rev-vdW-DF2//r2SCAN+rVV10 run on Ru(EtCp)2 adsorbed on amorphous HfO2 with 6.7 OH per nm², coverage 0.84 per nm², intact (remark: not checked against measurements; one small patch, and a learned potential made the glass) finished: E_ads (negative for stable adsorption) = -1.16 eV
r2SCAN+rVV10//rev-vdW-DF2 run on SiHF(ads) on Mo(111) (remark: the same calculation in rev-vdW-DF2 missed its lab check; some starts fell apart, so it may be short-lived) finished: formation energy E_f with respect to gaseous HF, SiH4 and H2 = -3.50 eV
DFT-r2SCAN run on indium gallium oxide (amorphous, 1 In per 5 Ga), O atom (bonded to 1 In and 2 Ga; 2.95 Å from the defect) at interstitial H (charge -1; as a hydroxyl; nearest metals Ga at 2.5 Å, Ga at 2.5 Å, Ga at 2.7 Å, Ga at 3.0 Å and Ga at 3.1 Å) (remark: not checked against measurements; a learned potential made the glass; metals trap two of the electrons, and in HSE06 such forms are almost never as stable as charge +1; includes a lasting rearrangement of the glass; without the cell's charged background, about 0.2 eV higher per unit of positive charge; with the core hole its sign may differ) finished: O 1s XPS binding energy shift (initial-state approximation) referenced to the mean of all O sites in the defect-free film = -0.18 eV, initial-state O 1s core-level binding energy shift relative to the same atom in the defect-free structure = -0.68 eV
RPBE//r2SCAN+rVV10 run on (100) facet of HfF4, ligand transfer F* + SiCl(CH3)3 → Cl* + SiF(CH3)3, which hands Cl to a top Hf atom (originally bonded to 6 F), 1.52 nm² cell (remark: not checked against measurements) finished: adsorption energy before reaction (negative if bound) = 0.21 eV, ΔE (separated reactants → separated products) = 0.01 eV, energy of reaction from the isolated reactants to the adsorbed products, without desorption = 0.17 eV, energy to desorb the gaseous product = -0.15 eV
B2GP-PLYP-D3(BJ)//ωB97X-D3(BJ) run on electron ionization of gaseous TaCl3(NH2) with neutral loss of TaCl3 to leave NH2⁺ and 2 free electrons (remark: not checked against measurements; a ground state's spin is unsure) finished: thermochemical onset at 0 K = 15.19 eV
ωB97X-D3(BJ) run on gaseous SiCl2(SMe2)⁺, doublet, cation of: dichloro(dimethyl sulfide)silicon finished: stockholder (Hirshfeld) charge on Si = 0.38 e, charge on each chlorine atom by Hirshfeld partitioning = 0.00 e, Hirshfeld charge on the dimethyl sulfide ligand = 0.62 e, Hirshfeld atomic spin population of silicon = 0.66, Hirshfeld spin population on each Cl atom = 0.11, Hirshfeld spin population on the dimethyl sulfide ligand = 0.12
ωB97X-V run on the reactant complex of the gas-phase ligand exchange ReCl5 + Si2H6 → ReHCl4 + SiH3SiH2Cl, triplet finished: separation of the silicon and chlorine atoms between which the reaction forms a bond = 3.44 Å, MBO of the Si–Cl bond that forms in the reaction = 0.03
RPBE ΔSCF on r2SCAN+rVV10 geometries run on bare RuAl(110), surface Al atom (bonded to 6 Ru and 4 Al, and to O of the adsorbate; 0.2 Å below the adsorbate-free surface's top heavy atom) beside intact adsorbed WOCl4, coverage 1.00 per nm² (remark: its lab check passed, but had no case like this; its calibration, in a metal, may not carry over; at best metastable, as a reacted form is lower) finished: Al 2p3/2 core-electron binding energy (CEBE) from EF on a scale anchored to one measured line = 72.13 eV